Computed values

NaTlCaCl4 (Imma) by r2SCAN+rVV10 → average net Bader charge per Na atom 0.89 e, average net Bader charge per Tl atom 0.75 e, average net Bader charge per Ca atom 1.60 e, average net Bader charge per Cl atom -0.81 e
AgBiSn₂Se₄ (No. 10) by r2SCAN+rVV10 → average net Bader charge per Ag atom 0.39 e, average net Bader charge per Bi atom 1.04 e, average net Bader charge per Sn atom 0.94 e, average net Bader charge per Se atom -0.83 e
Na6O(PO4)Cl (F-43m) by r2SCAN → average net Bader charge per Na atom 0.87 e, average net Bader charge per P atom 3.85 e, average net Bader charge per O atom -1.62 e, average net Bader charge per Cl atom -0.92 e
YMg₁₄Bi (No. 38) by r2SCAN → average net Bader charge per Bi atom -2.34 e